Simulation summary

ωB97M-V//PBE0-D3(BJ) predicts that the gas-phase reaction Ir(hfac)(C2H4)2 + NH3 → Ir(NH2)(C2H4)2 + Hhfac (hfac: hexafluoroacetylacetonato) (remark: not checked against measurements) has a reaction enthalpy at 298 K of 183.8 kJ/mol, a Gibbs free energy of reaction at 298 K and 1 bar of 166 kJ/mol, a Gibbs free energy of reaction at 500 K and 1 bar of 153 kJ/mol and a Gibbs free energy of reaction at 700 K and 1 bar of 139 kJ/mol. r2SCAN-D4//PBE0-D3(BJ) predicts that the gas-phase reaction Fe(Me-amd)3 + H2O → Fe(OH)(Me-amd)2 + HMe-amd (Me-amd: N,N'-dimethylacetamidinato) (remark: not checked against measurements; a ground state's spin is unsure) has a reaction enthalpy at 298 K of 10.7 kJ/mol.